First-principles data

tetragonal KTlCl4 [I4_1/a, tetragonal] | r2SCAN+rVV10 | bulk elastic modulus 18 GPa
ScPt4Zn3 [I4/mmm] | r2SCAN meta-GGA | bulk elastic modulus 185 GPa